{"formula": "slab model of the monoclinic HfO2 (001) surface (P21/c, free-standing, 4 cation layers)", "case": "2 H2O adsorbed on each surface per 26 Å² cell", "xc": "LDA on r2SCAN+rVV10 geometries", "remark": "the same calculation in r2SCAN+rVV10 missed its lab check", "surface energy per unit area (mean of both faces, relative to the crystal and free H2O at 0 K) [J m⁻²]": -0.4, "adsorption energy per H2O relative to the bare film (negative if favorable) [eV]": -1.949}